* cubic B6Co21Mn2 (Fm-3m, cubic), biaxially strained by +1.5% in the (001) plane: r2SCAN magnetic moment 1.26 μ_B/atom
* triclinic C6H5ClN2 (P-1, triclinic): MGGAC computed E_gap 2.89 eV
* LuBiO4 (P21/c), +0.5% uniaxial strain along [001]: r2SCAN computed lowest direct bandgap 1.183 eV
* orthorhombic Al3Ta2 (Cmcm, orthorhombic), at 10 GPa: r2SCAN volume 15.3 Å³/atom